Calculated properties

Cu2Te4TlV in Cc by r2SCAN+rVV10 => density 6.48 g/cm³, cohesive energy 3.47 eV/atom
GeSe in Cmcm by rev-vdW-DF2 => density 5.47 g/cm³, energy above competing phases 34 meV/atom [observed: GeSe (orthorhombic, Pnma): density = 5.52 g/cm³]
AuBa3IrRa3 in R3 by r²SCAN => density 5.58 g/cm³, energy above competing phases -2 meV/atom, cohesive energy 2.96 eV/atom, states at Fermi level 0.36 per eV per atom
ordered ZnAs0.5P0.5 in Pca2_1 by r2SCAN+rVV10 => density 5.45 g/cm³, cohesive energy 2.71 eV/atom